Computed values

compound	symmetry	case	theory	remark	result
GaAl5P4Sb2	#1	point defect S(P) (site 4 of 4), 1 in 8	WC	-	theoretical HOMO-LUMO energy gap ΔEHL 0.000 eV
Al3AsSb2	#156	point defect Sn(Sb) (site 3 of 4), 1 in 12	DFT-PBEsol	-	theoretical HOMO-LUMO energy gap ΔEHL 0.000 eV
Ga3PAs2	#156	point defect Bi(As) (site 1 of 2), under +0.5% of biaxial strain in the (0001) plane ({111} on the underlying cubic axes), 25% Bi	DFT-r2SCAN	-	theoretical HOMO-LUMO energy gap ΔEHL 0.056 eV
PbGe2SiO8	#5	-	HSE06@PBE	-	theoretical HOMO-LUMO energy gap ΔEHL 3.259 eV
SrGa2As2	P2/m	-	DFT (LDA)	-	theoretical HOMO-LUMO energy gap ΔEHL 0.158 eV
In5P3As2	Cm	-	DFT-PBE	-	theoretical HOMO-LUMO energy gap ΔEHL 0.194 eV
W2SSe3	P3m1	neutral W vacancy (next to 6 Se), 24-atom cell	HSEsol	doubtful: the moment doesn't fit the electron count, so bands are partly filled on this k-mesh	theoretical HOMO-LUMO energy gap ΔEHL 0.000 eV; net magnetic moment of the simulation cell (spin only) 1.5 μ_B; largest atomic spin magnetic moment 0.204 μ_B
2H-WSe2	P63/mmc	neutral Se vacancy, 24-atom cell	GFN1-xTB (tight binding)	-	theoretical HOMO-LUMO energy gap ΔEHL 0.198 eV
HfPtSi	Pnma	neutral Pt vacancy, 24-atom cell	DFT-HSE06	-	theoretical HOMO-LUMO energy gap ΔEHL 0.000 eV
WMoSe4	P-6m2	Sb substituting for W, 1 in 4	DFT-HSE06	doubtful: the step to a band edge, which was taken from another method's bands, may not hold here	theoretical HOMO-LUMO energy gap ΔEHL 0.000 eV
CaCdO2	#123	under +3.6% of biaxial strain in the (001) plane	DFT-PBE	-	theoretical HOMO-LUMO energy gap ΔEHL 0.140 eV
In4S5Se	C2	-	DFT-PBEsol	doubtful: the k-points may have missed a band edge, or a crossing of bands	theoretical HOMO-LUMO energy gap ΔEHL 0.148 eV
lithium hexafluoroferrate	#162	-	DFT-HSE06	-	theoretical HOMO-LUMO energy gap ΔEHL 4.939 eV; largest atomic spin magnetic moment 4.341 μ_B
RbZn4As3	#123	point defect Ga(Zn), 25% Ga	DFT-r2SCAN	-	theoretical HOMO-LUMO energy gap ΔEHL 0.000 eV
In3GaP2As2	P-4m2	Si substituting for Ga, 1 in 4	PBE+D3	-	theoretical HOMO-LUMO energy gap ΔEHL 0.000 eV
In3Ga2Sb2As3	Cm	neutral In-on-Ga antisite (next to 1 As and 3 Sb), 30-atom cell	DFT (LDA)	-	theoretical HOMO-LUMO energy gap ΔEHL 0.000 eV
In2AlSb3	#156	point defect Ge(In) (site 2 of 2), 25% Ge	DFT-r2SCAN	-	theoretical HOMO-LUMO energy gap ΔEHL 0.000 eV
ordered In0.6Ga0.4P0.4As0.6	#160	point defect Te(As) (site 3 of 3), 16.7% Te	DFT-PBEsol	-	theoretical HOMO-LUMO energy gap ΔEHL 0.000 eV
Bi2Sb2SeTe5	P-1	Pb substituting for Bi, 1 in 6	PBEsol+D3	-	theoretical HOMO-LUMO energy gap ΔEHL 0.000 eV
SnPt3S4Se4	P2/m	Cl substituting for S (site 2 of 2), 25% Cl	DFT-PBE	-	theoretical HOMO-LUMO energy gap ΔEHL 0.000 eV
Mg7Ge7C2N12	P-1	close pair	DFT-HSE06	-	theoretical HOMO-LUMO energy gap ΔEHL 1.828 eV
ordered In0.5Ga0.5P	#6	point defect Sn(P) (site 4 of 6), 1 in 12	PBE+D3	-	theoretical HOMO-LUMO energy gap ΔEHL 0.000 eV
ordered Sn0.25Ge0.75	#187	point defect Bi(Sn), 12.5% Bi	DFT (LDA)	-	theoretical HOMO-LUMO energy gap ΔEHL 0.000 eV
ordered GeSe0.5Te0.5	#156	point defect In(Ge) (site 6 of 6), 1 in 18	WC	-	theoretical HOMO-LUMO energy gap ΔEHL 0.000 eV